DFT results

Task: estimate the r2SCAN meta-GGA result for WMnMoAl in #216.
Answer: calculated density 10.07 g/cc, mean NN distance 2.686 Å, cell parameter a 6.203 Å and Mo-site bond length averaged over the 8 nearest neighbours 2.686 Å